Computed values

Formula, Space group, Case, Theory, Remark, Result
gaseous GeCl3(NH2), -, name: aminotrichlorogermane, G0W0@ωB97X-D3(BJ)//ωB97X-D3(BJ), not checked against measurements, "ionisation energy of occupied level 10, counted from the highest, degenerate levels grouped 25.2 eV; ionisation energy of occupied level 11, counted from the highest, degenerate levels grouped 26.4 eV; ionisation energy of occupied level 12, counted from the highest, degenerate levels grouped 27.8 eV"
monoclinic GaInO4Zn, P2/m, "defect pair of W replacing In and Sn replacing Ga, ordered cation arrangement, at the In site with 6 O nearest neighbours, mean distance 2.19 Å, net magnetization 1 μB in charge state +3 and 2 μB in charge state +2", HSE06, the same atoms are lower as another defect; the pair isn't bound at some charges; such energies were too low in their lab check, vertical photoionisation energy for electron release from charge state +2 1.62 eV; vertical photoluminescence energy for hole capture at charge +2 1.40 eV